hybrid DFT (HSE06) gives the (V<sub>Si</sub>–Cl<sub>C</sub>) defect complex in 4H-SiC (P6<sub>3</sub>mc, No. 186) (4H polytype, charge +1, spin 1, on the hexagonal site of Si and the quasi-cubic site of C, about Cs symmetry, nucleus: Cl with 3 Si at 2.26 to 2.29 Å, part of the defect, 3.05 Å from the atom with the most spin) (remark: the isotropic part lacks core polarization; in a test radical the isotropic part was over 25% off the all-electron value) a ³⁵Cl isotropic HFCC of -9.60 MHz and an A<sub>aniso</sub>(³⁵Cl) (A∥ = A<sub>iso</sub> + 2A_aniso) of -0.14 MHz.
PBEsol on HSE06 geometries gives a Cl<sub>C</sub> center in cubic diamond (C) (charge +1, spin 1, about C2v symmetry, nucleus: Cl with 4 C at 1.69 to 2.03 Å, part of the defect, 2.03 Å from the atom with the most spin) (remark: the isotropic part lacks core polarization; in a test radical the isotropic part was over 25% off the all-electron value) a ³⁵Cl isotropic HFCC of 265 MHz and an A<sub>aniso</sub>(³⁵Cl) (A∥ = A<sub>iso</sub> + 2A_aniso) of -9.20 MHz.